Simulation summary

According to r2SCAN, without spin-orbit coupling, over all directions, orthorhombic ordered Ge0.7Si0.3O2 (Cmmm) has an effective mass of electrons of 0.34 m₀.

According to HSE06 with spin-orbit coupling where it matters, over all directions, monoclinic In2Hf3O9 (C2) (carriers: electrons) has an effective mass of electrons of 0.46 m₀.

According to r2SCAN+rVV10, Sn3(SO4)2(SeO4)4 (P-1) has an effective mass of electrons of 0.70 m₀.

According to r2SCAN+rVV10, without spin-orbit coupling, over all directions, ilmenite-type magnesium metagermanate has an effective mass of electrons of 0.37 m₀.

At the HSE06 with spin-orbit coupling where it matters level, orthorhombic ZnBeSi2N4 (Pmn21) shows an effective mass of electrons of 0.46 m₀.

According to HSE06 with spin-orbit coupling where it matters, over all directions, LuAsO4 (I41/amd) has an effective mass of electrons of 0.43 m₀.

At the r2SCAN+rVV10, without spin-orbit coupling, over all directions level, monoclinic CsGaSe2 (C2/m) shows an effective mass of electrons of 0.66 m₀.

According to HSE06 with spin-orbit coupling where it matters, over all directions, trigonal Zn4Sb2O9 (P-3c1) (carriers: electrons) has an effective mass of electrons of 0.26 m₀.

According to HSE06 with spin-orbit coupling where it matters, over all directions, triclinic BaMg3Ga2Ge2O10Cl2 (P-1) has an effective mass of electrons of 0.45 m₀.

At the DFT (r2SCAN) level, Si2(CN2)3 (R-3c) shows an effective mass of electrons of 0.86 m₀.

According to r2SCAN+rVV10, rhombohedral Ga3Al2O6(AsO4) (R-3) has an effective mass of electrons of 0.41 m₀.

According to HSE06 with spin-orbit coupling where it matters, over all directions, tetragonal Sr2[B(OH)4](PO4) (I-4) has an effective mass of electrons of 0.50 m₀.